Computed values

| compound | case | method | remark | result |
|---|---|---|---|---|
| gas-phase adduct of RhCl3 with HI preceding protonolysis to RhCl2I and HCl | singlet | ωB97X-D3(BJ) | - | Rh-Cl distance (bond that the reaction breaks) 2.19 Å; Rh-Cl Mayer bond order (bond that the reaction breaks) 1.05; H-I distance (bond that the reaction breaks) 1.61 Å; H-I Mayer bond order (bond that the reaction breaks) 0.96; Rh-I distance (bond that the reaction forms) 2.68 Å; Rh-I Mayer bond order (bond that the reaction forms) 0.55 |
| gaseous RhCl2⁺ | quintet, cation of: rhodium dichloride | ωB97X-D3(BJ) | a ground state's spin is unsure | Rh-Cl distance (center to ligand) 2.148 Å; Cl-Rh-Cl angle 147 degrees |
| gaseous RhCl | name: rhodium monochloride | ωB97X-D3(BJ) | - | Rh-Cl distance 2.271 Å |
| an intermediate of the gas-phase ligand exchange RhCl(CO)2 + Al(C2H5)3 → Rh(C2H5)(CO)2 + Al(C2H5)2Cl | singlet, with both the old and the new bonds | ωB97X-D3(BJ) | - | Rh-Cl distance (bond that the reaction breaks) 2.39 Å; Rh-Cl Mayer bond order (bond that the reaction breaks) 0.52; Al-C distance (bond that the reaction breaks) 2.19 Å; Al-C Mayer bond order (bond that the reaction breaks) 0.43; Rh-C distance (bond that the reaction forms) 2.20 Å; Rh-C Mayer bond order (bond that the reaction forms) 0.55 |
| product complex of the gas-phase ligand exchange RhCl(CO)2 + Al(N(CH3)2)3 → Rh(N(CH3)2)(CO)2 + Al(N(CH3)2)2Cl | singlet | ωB97X-D3(BJ) | - | Rh-Cl distance (bond that the reaction breaks) 3.86 Å; Rh-Cl Mayer bond order (bond that the reaction breaks) 0.00; Al-N distance (bond that the reaction breaks) 1.91 Å; Al-N Mayer bond order (bond that the reaction breaks) 0.73; Rh-N distance (bond that the reaction forms) 2.13 Å; Rh-N Mayer bond order (bond that the reaction forms) 0.39 |
| the gas-phase abstraction RhCl(PF3)2 + CH3 → Rh(PF3)2 + CH3Cl | - | ωB97X-D3(BJ) | - | Rh-Cl distance (reacting bond in the first reactant) 2.26 Å; Rh-Cl Mayer bond order (reacting bond in the first reactant) 0.86; Hirshfeld charge on the Rh in the first reactant 0.13 e |
| product complex for the gas-phase silylation reaction RhCl(CO)2 + Si2H6 → Rh(SiH3)(CO)2 + SiH3Cl | singlet | ωB97X-D3(BJ) | - | Rh-Cl distance (bond that the reaction breaks) 3.30 Å; Rh-Cl Mayer bond order (bond that the reaction breaks) 0.08; Si-Si distance (bond that the reaction breaks) 4.34 Å; Si-Si Mayer bond order (bond that the reaction breaks) 0.03; Rh-Si distance (bond that the reaction forms) 2.42 Å; Rh-Si Mayer bond order (bond that the reaction forms) 0.84 |
| gaseous RhCl(NH2) | name: amidochlororhodium | ωB97X-D3(BJ) | a ground state's spin is unsure | Rh-Cl distance 2.215 Å; Rh-N distance 1.848 Å; Cl-Rh-N angle 128 degrees |
| the reactant complex of the gas-phase ligand exchange RhCl(CO)2 + Al(CH3)3 → Rh(CH3)(CO)2 + Al(CH3)2Cl | singlet | ωB97X-D3(BJ) | - | Rh-Cl distance (bond that the reaction breaks) 2.31 Å; Rh-Cl Mayer bond order (bond that the reaction breaks) 0.84; Al-C distance (bond that the reaction breaks) 2.18 Å; Al-C Mayer bond order (bond that the reaction breaks) 0.49; Rh-C distance (bond that the reaction forms) 2.16 Å; Rh-C Mayer bond order (bond that the reaction forms) 0.63 |
| transition structure for formation of Rh(C2H5)Cl2 and Zn(C2H5)Cl via gas-phase ligand exchange of RhCl3 with Zn(C2H5)2 | singlet path | ωB97X-D3(BJ) | - | Rh-Cl distance (breaking bond) 2.19 Å; Rh-Cl Mayer bond order (breaking bond) 1.06; Zn-C distance (breaking bond) 1.97 Å; Zn-C Mayer bond order (breaking bond) 0.93; Rh-C distance (forming bond) 3.87 Å; Rh-C Mayer bond order (forming bond) 0.00 |
| intermediate complex in the ligand exchange RhCl(PF3)2 + Al(CH3)3 → Rh(CH3)(PF3)2 + Al(CH3)2Cl in the gas phase | singlet, with both the old and the new bonds | ωB97X-D3(BJ) | - | Rh-Cl distance (bond that the reaction breaks) 2.40 Å; Rh-Cl Mayer bond order (bond that the reaction breaks) 0.56; Al-C distance (bond that the reaction breaks) 2.22 Å; Al-C Mayer bond order (bond that the reaction breaks) 0.44; Rh-C distance (bond that the reaction forms) 2.19 Å; Rh-C Mayer bond order (bond that the reaction forms) 0.63 |
| product complex (PC) for RhCl(CO)2 + HI → RhI(CO)2 + HCl (protolysis, gas phase) | singlet | ωB97X-D3(BJ) | - | Rh-Cl distance (bond that the reaction breaks) 2.45 Å; Rh-Cl Mayer bond order (bond that the reaction breaks) 0.40; H-I distance (bond that the reaction breaks) 2.52 Å; H-I Mayer bond order (bond that the reaction breaks) 0.12; Rh-I distance (bond that the reaction forms) 2.61 Å; Rh-I Mayer bond order (bond that the reaction forms) 0.72 |